Computed values

- amorphous phase of In-Ga-Zn-O with 1:1:2 cation stoichiometry, O atom (neighbours Ga at 1.82 Å (which has 4 O), Ga at 1.86 Å (3 O), Zn at 1.97 Å (4 O); 3.42 Å from the defect) at an O vacancy with one H 2.2 Å away (charge 0; as H on metal; the missing O was bonded to 2 Ga and 1 Zn; the metals nearest to the vacant site are Ga at 1.9 Å, Zn at 2.5 Å, Ga at 2.7 Å, Zn at 3.1 Å and Zn at 3.2 Å): LAK on r2SCAN geometries (remark: a learned potential made the glass; this form is never the stable one in HSE06) spin-up minus spin-down s-electron count in the atomic PAW sphere 0.008 electrons, p-orbital spin population in the atom's PAW sphere 0.065 electrons
- amorphous InGaZnO4 with an amorphous SiO2 overlayer (model #2), O vacancy with 2 N in place of 2 O beside it (charge +6; 4.0 Å into the amorphous InGaZnO4 from the interface; nearest its centre are N at 1.0 Å, N at 1.0 Å and O at 2.6 Å) in a stack: PBEsol on HSE06 geometries (remark: atoms' shifts narrowly missed their lab check; one small model of the interface; includes a wider rearrangement of the stack; an unsure alignment; atoms move off their sites; the defect has rebonded away from its first site) defect-induced initial-state O 1s binding-energy shift for one atom 2.6 Å from the defect center (lower-valued of 2 site types at that distance) 0.84 eV, defect-induced O 1s XPS binding energy shift in the initial-state approximation for the one atom of the higher-valued of 2 types located 2.6 Å from the center of the defect 1.72 eV, defect-induced O 1s core-level binding-energy shift without final-state effects, for an individual atom 2.8 Å from the defect centre 0.60 eV, defect-induced O 1s core-level binding-energy shift without final-state effects, for an individual atom 2.9 Å from the defect centre 0.57 eV, defect-induced Ga 2p core-level binding-energy shift without final-state effects, for an individual atom 3.0 Å from the defect centre 1.22 eV, defect-induced O 1s core-level binding-energy shift without final-state effects, for an individual atom 3.1 Å from the defect centre 1.02 eV
- Y2O3(111) (bixbyite, Ia-3, clean surface), etch step *OH + *OH → *O + H2O(g) (H2O forming from OH and a neighbouring OH; once the site has reacted with 2 HCl), 1.94 nm² surface cell: RPBE//r2SCAN+rVV10 (remark: not checked against measurements; a better way to the gas may need less) desorption energy E_des of the volatile product 0.82 eV
- MoF6 adsorbed on Si0.5Ge0.5(100), with OH on each dimer's Si and H on its Ge, on alternate sides of the row, coverage 0.82 per nm², reacted: split into MoF5 (on Ge) and F (on Si), 1 Mo-F bond opened: HSE06-D3//r2SCAN+rVV10 (remark: not checked against measurements; one random arrangement of the alloy; other products may be lower) reactive chemisorption energy, gas-phase reference (negative = exothermic) -1.41 eV
- Re_5/GaAs(110) (clean surface), without surface reaction: r2SCAN+rVV10 (remark: this method missed its lab check; rests on an intact structure that is metastable against reacting with the surface; the flat form isn't level) flat-lying to heaped or upright conversion energy -0.79 eV
- hexagonal Ru [P63/mmc, No. 194], Al-F complex (substitutional Al and off-center substitutional F on two Ru sites), 3.60 Å pair in a 96-site cell, parent sites 4.27 Å apart, 3 host atoms common to both first shells, F–Ru coordination number 3: DFT-r2SCAN closest F-Ru contact 2.13 angstrom, displacement of F from the ideal lattice site 0.69 angstrom
- amorphous In-Ga-Zn oxide (In:Ga:Zn = 3:2:1), O atom (bonded to 2 In, 1 Ga and 1 Zn; to 3 In, 1 Ga and 1 Zn without the defect; 3.92 Å from the defect) at interstitial H (charge -1; as a hydroxyl; nearest metals Ga at 2.3 Å, Ga at 2.5 Å, In at 2.6 Å, In at 3.1 Å and In at 3.2 Å): HSE06 on r2SCAN geometries (remark: such values missed their lab check; a learned potential made the glass; metals trap two of the electrons, and in HSE06 such forms are almost never as stable as charge +1; includes a lasting rearrangement of the glass) NQCC C_Q for ¹⁷O 2.70 MHz
- Se1 Zn1, Sc-on-Zn substitution, at the chemical-potential limit giving the lowest formation energy, Δμ(Sc) = -2.38 eV, Δμ(Zn) = 0 eV (elemental references): r2SCAN with HSE06 band edges (remark: not checked against measurements) formation energy E_f of the defect with charge +1 for a Fermi level at the top of the valence band -0.57 eV, formation energy E_f of the defect with charge -1 for a Fermi level at the top of the valence band 4.79 eV, defect formation energy at mid-gap 0.64 eV
- anatase TiO2 with 1 Dy for Ti and 1 Ta for Ti in 16 formula units, lowest arrangement found, stress-free, space group P1, the ideal anatase cell's axes a ≤ b: r2SCAN+rVV10 (remark: this method missed its lab check; the cell is polar, so this may be a frozen ferroelectric's response) ω_soft (E ∥ a) 246 cm-1, b-axis soft-mode frequency 236 cm-1, frequency of the c-polarised soft phonon 315 cm-1, soft-mode fraction of the ionic dielectric constant along a 0.43, fraction of the b-axis ionic permittivity due to the soft mode 0.44, proportion of the ionic dielectric response along c arising from the soft phonon 0.18
- amorphous InGaZnO4, In atom (bonded to 6 O; 3.92 Å from the defect) at an O vacancy (charge +2; the missing O was bonded to 1 In, 1 Ga and 2 Zn; nearest metals Zn at 1.9 Å, Ga at 2.0 Å, Zn at 2.4 Å, In at 2.5 Å and Ga at 3.2 Å): DFT-r2SCAN (remark: such values missed their lab check, which had only other elements; a learned potential made the glass) QCC C_Q for In-115 -127 MHz, quadrupole asymmetry parameter η 0.30
- elementary step Si3H8* ⟶ SiH3SiH2* + SiH3* on CoSi2(111) (Si termination) precovered with 1.8 PF3/nm², surface cell area 1.12 nm²: optB88-vdW//rev-vdW-DF2 (remark: not checked against measurements; an adsorbed state may be short-lived) ΔrE for separately adsorbed species -0.96 eV
- the aqueous conversion of [Sc(NH2O)(H2O)5]²⁺ (pentagonal bipyramidal, singlet, ligand bound by 1 O on N and 1 amine N) to [Sc(NH2O)(H2O)6]²⁺ (dodecahedral, singlet, ligand bound by 1 O on N and 1 amine N), balanced by liquid water; ligand, in any protonation state: hydroxylamine: ωB97M-V/SMD//B3LYP-D4 with 12 explicit outer waters and a learned potential's vibrations (remark: not checked against measurements; unsure by about 10 kJ/mol) standard Gibbs energy difference (products − reactants) at 25 °C 7.0 kJ/mol
- CpIr(COD)* + O* -> CpIr(cyclo[CCH2CH2CHCHCH2CH2CH])* + OH* on iridium(100), cod: 1,5-cyclooctadiene: harmonic transition-state theory on r2SCAN+rVV10//rev-vdW-DF2 (remark: the same calculation in rev-vdW-DF2 missed its lab check on barriers; an adsorbate's ring lies on the surface, and has nearly left its metal; a lower path, on which other bonds change too, may exist; a much lower path may exist) log₁₀(k_−1/s⁻¹), reverse step, per site with θ = 1 for each reacting adsorbate, T = 300 °C -34.8
- amorphous HfO2 with 6.7 F per nm², band of the Hf-F stretch of F bonded to two Hf (3 modes per cell), 1.2 nm² cell: r2SCAN+rVV10 (remark: one small patch, and a learned potential made the glass) mean internuclear distance r of the bonds taking part in the stretch 2.083 angstrom, k∥ (Cartesian, interatomic, along the bond) 8.5 eV/Å²
- a-In-Ga-O (cation ratio In:Ga = 1:1), O atom (bonded to 3 In and 1 Ga; 3.73 Å from the defect) at interstitial H (charge -1; as a hydroxyl; nearest metals Ga at 2.4 Å, Ga at 2.6 Å, Ga at 2.6 Å, In at 2.7 Å and In at 3.4 Å): DFT-r2SCAN (remark: not checked against measurements; a learned potential made the glass; metals trap two of the electrons, and in HSE06 such forms are almost never as stable as charge +1; without the cell's charged background, about 0.2 eV higher per unit of positive charge; with the core hole its sign may differ) O 1s XPS binding energy shift (initial-state approximation) referenced to the mean of all O sites in the defect-free film 0.09 eV, ΔEB(O 1s, initial state) with respect to the same site in the defect-free cell -0.09 eV
- 4H-SiC [P63mc], C on Si's site next to F on C's site, on the hexagonal site of Si and the quasi-cubic site of C, net spin 0 μB at charge +3 and 1 μB at charge +2, in a metastable form at charge +3: HISS (remark: such values missed their lab check) Franck–Condon shift dFC in charge state +3, from the geometry of charge state +2 0.43 eV, Huang–Rhys factor in charge state +3, starting from the geometry of charge state +2 4.8, effective mode energy in charge state +3, one-dimensional +3/+2 configuration coordinate 82 meV, Franck–Condon shift dFC in charge state +2, from the geometry of charge state +3 0.40 eV, Huang–Rhys factor in charge state +2, starting from the geometry of charge state +3 4.7, effective mode energy in charge state +2, one-dimensional +3/+2 configuration coordinate 80 meV
- reaction of MoBr4 with N2H4 to form Mo(NH2NH)Br3 and HBr in the gas phase: transition-state theory with Eckart tunneling on PBE0-D3(BJ)//ωB97X-D3(BJ) (remark: the same calculation in ωB97M-V missed its lab check on rates; overstated, as the saddle lies below the reactants) log10 k at 100 °C (high-pressure limit, k in cm³ molecule⁻¹ s⁻¹) -12.4, log10 k at 200 °C (high-pressure limit, k in cm³ molecule⁻¹ s⁻¹) -12.7, log10 k at 300 °C (high-pressure limit, k in cm³ molecule⁻¹ s⁻¹) -12.8, log10 k at 400 °C (high-pressure limit, k in cm³ molecule⁻¹ s⁻¹) -12.9
- a-In-Ga-O (cation ratio In:Ga = 3:1), O atom (bonded to 4 In; to 3 In without the defect; 3.57 Å from the defect) at interstitial H (charge -1; as H on metal; nearest metals In at 1.8 Å, In at 2.1 Å, In at 2.3 Å, In at 2.8 Å and In at 3.5 Å): DFT-r2SCAN (remark: such values missed their lab check; a learned potential made the glass; usually not the lowest form at this charge) NQCC C_Q for ¹⁷O 2.60 MHz, quadrupole asymmetry parameter η 0.16
- reaction W((CH3)3CN)2(N(CH3)2)2(g) + 6 (CH3)3CNH2(g) → W(s) + 12 CH3CH2CH3(g) + 5 N2(g): RPBE//rev-vdW-DF2 (remark: this method missed its lab check, putting depositions too far uphill) reaction energy without zero-point or thermal corrections -5.29 eV, reaction free energy at 200 °C with each gas at 1 bar -13.47 eV, reaction free energy at 300 °C with each gas at 1 bar -15.01 eV, reaction free energy at 400 °C with each gas at 1 bar -16.52 eV
- amorphous Ga-Zn oxide (Ga:Zn = 2:1), Zn atom (neighbours O at 2.04, 2.06, 2.09, 2.16 and 2.19 Å; nearest metal Ga at 2.93 Å; 5.68 Å from the defect) at an O vacancy holding one H (charge 0; as H on metal; the missing O was bonded to 2 Ga and 1 Zn; nearest metals Ga at 1.8 Å, Ga at 2.0 Å, Zn at 2.4 Å, Ga at 3.6 Å and Ga at 3.6 Å): HSE06 on r2SCAN geometries (remark: not checked against measurements; a learned potential made the glass; it may ionize in a larger cell; the isotropic part lacks core polarization; this form is never the stable one in HSE06) zinc-67 isotropic hyperfine constant 33.7 MHz, smallest-magnitude ⁶⁷Zn A-tensor principal component 32.7 MHz, ⁶⁷Zn hyperfine coupling Ayy (intermediate-magnitude principal value) 33.1 MHz, largest-magnitude principal value of the ⁶⁷Zn hyperfine tensor 35.3 MHz
- theta-Al2O3, F-on-O substitution next to a N-on-O substitution, charge -1, spin 1/2, on the O site with 3 Al at a mean 1.83 Å and the O site with 4 Al at a mean 1.93 Å, about C1 symmetry, nucleus: O with 4 Al at 1.80 to 1.98 Å, 1.8 Å from the atom with the most spin: DFT-HSE06 (remark: this charge is never the stable one) oxygen-17 hyperfine interaction tensor eigenvalue closest to zero -69.4 MHz, intermediate-magnitude principal value of the ¹⁷O hyperfine tensor -69.8 MHz, oxygen-17 hyperfine interaction tensor eigenvalue farthest from zero -83.9 MHz, core correction A1c to the ¹⁷O Fermi-contact hyperfine coupling 2.27 MHz
- Si(110)–SiO2 interface, Si atom (bonded to 3 Si at 2.35 to 2.42 Å; 3.5 Å from the defect's centre; 6.8 Å into the Si from the other interface) at a Si vacancy (charge -2; 8.6 Å into the Si from the interface) in a stack: r2SCAN ΔSCF on HSE06 geometries (remark: atoms' shifts narrowly missed their lab check; one small model of the interface; the frozen core made Si's shifts 12% too large in test molecules) Si 2p BE shift (zero at the mean line inside defect-free Si) -1.06 eV
- gas-phase ligand exchange Mo(CH2CHCH2)Cp(CO)2 + SiH2I2 → MoCpI(CO)2 + SiH2ICH2CHCH2: ωB97M-V//ωB97X-D3(BJ) (remark: not checked against measurements) enthalpy change from reactants to products at 298 K 60.6 kJ/mol, molar Gibbs energy change on reaction at 100 °C and a pressure of 1 bar 45.9 kJ/mol, molar Gibbs energy change on reaction at 200 °C and a pressure of 1 bar 42.9 kJ/mol, molar Gibbs energy change on reaction at 300 °C and a pressure of 1 bar 40.0 kJ/mol, molar Gibbs energy change on reaction at 400 °C and a pressure of 1 bar 37.3 kJ/mol
- O interstitial near the Al2O3–Ge(001) interface, 0.6 Å into the Ge from interface 2, the lower (001) face of Ge against Al2O3, bonded to 2 Ge at charge 0, bonded to 1 Al + 2 Ge at charge -2, Fermi level at the VBM of Ge, against O2 molecules: HISS (remark: one site in one model; not checked against measurements) defect formation energy in charge state -2 -0.43 eV
- beta-Si3N4, Pb-on-Si substitution, charge q = 0, n_def = 1×10²⁰ cm⁻³: r2SCAN + T-matrix and Boltzmann transport (remark: this method missed its lab check; this method makes the pure crystal's conductivity far too high) avg. phonon-defect scattering rate (ΔIFC only, f = 2 THz) 0.93 ns⁻¹, avg. phonon-defect scattering rate (ΔIFC only, f = 3 THz) 14 ns⁻¹, avg. phonon-defect scattering rate (ΔIFC only, f = 4 THz) 27 ns⁻¹, avg. phonon-defect scattering rate (ΔIFC only, f = 6 THz) 180 ns⁻¹, avg. phonon-defect scattering rate (ΔIFC only, f = 8 THz) 170 ns⁻¹, avg. phonon-defect scattering rate (ΔIFC only, f = 12 THz) 110 ns⁻¹
- gas-phase dissociation ScEt2(NH2) → ScEt(NH2) + C2H5: CCSD(T)//ωB97X-D3(BJ) (remark: not checked against measurements) energy required to break the bond at T = 0 K 2.98 eV
- (Zn, Ge) co-doped layered hexagonal AlN with 8.33% Zn and 8.33% Ge on the cation sites, layers held flat, 0 GPa, Al40Zn4Ge4N48 quasirandom supercell, single configuration: r2SCAN+rVV10 (remark: not checked against measurements) relative energy (wurtzite phase = 0) 269.2 meV per formula unit
- clean Al(111), band of the antisymmetric Al-O stretch of O bonded to three Al (the lower in wavenumber of 2 such; one mode per cell) at the reacting site after the step MoO2Cl2 → MoOCl2* + O*, cell area 1.1 nm²: r2SCAN+rVV10 (remark: such values missed their lab check in r2SCAN+rVV10; the product may have lower forms) harmonic vibrational frequency 549 cm-1
- the reaction CH3CH(CH2)NC(CH3)NC(CH3)CH3* → CH3C(CH3)NC(CH3)NCH(CH2)CH2* + H* on Al-terminated NiAl(100): rev-vdW-DF2 (remark: not checked against measurements) ΔrE for separately adsorbed species -0.55 eV
- gaseous NF2Br, name: bromodifluoroamine: binary-encounter-Bethe (BEB) theory on G0W0 levels//ωB97X-D3(BJ) (remark: not checked against measurements) electron energy at the peak of the ionisation cross section 91 eV
- Al1 N1, Mg-on-Al substitution next to a Zn-on-Al substitution, charge 0, spin 1, about Cs symmetry, nucleus: Mg with 4 N at 2.00 to 2.06 Å, part of the defect, 2.06 Å from the atom with the most spin: r2SCAN on HSE06 geometries (remark: the isotropic part lacks core polarization) ²⁵Mg isotropic hyperfine coupling constant 2.18 MHz, axial component b of the ²⁵Mg hyperfine tensor (A∥ = A_iso + 2b) -0.46 MHz
- adsorbate-free hexagonal La2O3(0001), band of the Si-O stretch of O bonded to three La and Si (mixed with the rock of CH3 bonded to Si; skeletal bend at La bonded to six O; the lower in wavenumber of 2 such; one mode per cell) at the reacting site after the step SiMe3(NMe2) → SiMe3* + NMe2*, cell area 1.2 nm²: r2SCAN+rVV10 (remark: the product may have lower forms) mean internuclear distance r of the bonds taking part in the stretch 1.652 angstrom, k∥ (Cartesian, interatomic, along the bond) 22.8 eV/Å², fraction of the band's vibrational character from the assigned motion 39 %